{"compound": "amorphous In-Zn oxide (In:Zn = 2:1)", "system": "O atom (bonded to 3 In and 1 Zn; to 3 In without the defect; 2.76 Å from the defect) at interstitial H (charge -1; as a hydroxyl; nearest metals Zn at 2.4 Å, In at 2.5 Å, Zn at 2.8 Å, Zn at 2.8 Å and Zn at 2.9 Å)", "method": "HSE06 on r2SCAN geometries", "remark": "such values missed their lab check; a learned potential made the glass; it may ionize in a larger cell; metals trap two of the electrons, and in HSE06 such forms are almost never as stable as charge +1; includes a lasting rearrangement of the glass", "C_Q (e²qQ/h) of ¹⁷O [MHz]": 3.04}
{"compound": "wurtzite GaN", "space_group": "P63mc", "system": "Ca on Ga's site next to Mn on Ga's site, charge 0, spin 3/2, about Cs symmetry, nucleus: Ga with 4 N at 1.89 to 2.03 Å, 3.3 Å from the atom with the most spin, mean of 2 alike", "method": "DD-PBE0 on HSE06 geometries", "⁶⁹Ga quadrupole coupling constant [MHz]": 19.7, "N↑ − N↓ in the atom's Voronoi cell [electrons]": 0.010}
{"compound": "HfZrO4", "space_group": "#7", "system": "nitrogen replacing oxygen (NO), on the O site with 2 Hf + 2 Zr neighbours at a mean 2.19 Å, net spin 1 μB at charge +4 and 0 μB at charge +3", "method": "r2SCAN + one-dimensional multiphonon theory with HSE06 coupling", "remark": "it has rearranged away from the named sites; one charge is never the lowest (negative U); the host also self-traps holes; the repulsion is overstated; such values missed their lab check badly, and real capture can be far faster", "direct MPE hole capture cross section at 300 K (initial charge +3) [cm²]": 1.8e-21}
{"compound": "[Cr(C2H5O7P2)(H2O)4] (solvent: water)", "system": "octahedral, quartet, ligand bound by 2 phosphoryl O, protonated at alcohol O and phosphoryl O; ligand, in any protonation state: 1-hydroxyethane-1,1-diphosphonate", "method": "ωB97M-V/SMD//B3LYP-D4 with 12 explicit outer waters", "total intrinsic atomic orbital (IAO) charge on the outer waters [e]": 0.18}
{"compound": "aqueous conversion of [Ce(CHO2)(H2O)7]²⁺ (dodecahedral, doublet, ligand bound by 1 carboxyl O) to [Ce(CHO2)(H2O)8]²⁺ (tricapped trigonal prismatic, doublet, ligand bound by 1 carboxyl O)", "system": "balanced by liquid water; ligand, in any protonation state: formate", "method": "PBE0-D3(BJ)/SMD//B3LYP-D4 with no outer waters", "remark": "not checked against measurements", "ΔG⦵ at 25 °C [kJ mol⁻¹]": 7.2}
{"compound": "aqueous Si-Si bond cleavage of SiH-Si by OH⁻ plus N(CH3)4⁺, ten-atom silicon cage capped with H, corner site, as on the (111) face (cluster model)", "system": "3 further explicit waters, etchant at 1 mol/L, its parts already together, associative path", "method": "r2SCAN-D4/SMD//B3LYP-D4", "remark": "this method missed its lab check", "largest free energy barrier at 25 °C measured from the reactants or any preceding minimum [kJ mol⁻¹]": 52.8, "log10 of the pseudo-first-order Eyring rate constant per bond in s⁻¹ at 25 °C and 1 mol/L preassociated etchant": 3.5}
{"compound": "diffusion of the interstitial O in bulk Al3Sc", "method": "r2SCAN+rVV10", "remark": "the same calculation in r2SCAN missed its lab check", "activation energy for migration [eV]": 0.57}
{"compound": "interstitial H in amorphous In-W-Zn-O with an In:W:Zn atomic ratio of 3:1:2", "system": "mean over sites, Fermi level at the conduction band minimum, against ½H2", "method": "DD-PBE0", "remark": "a learned potential made the glass; not checked against measurements; single trapped electrons weren't searched, and may be lower in hybrids", "defect formation energy, q = +1 [eV]": -0.03, "defect formation energy, q = -1 [eV]": -0.66, "q = -1 formation energy (hydride-only data for q = -1) [eV]": -0.04}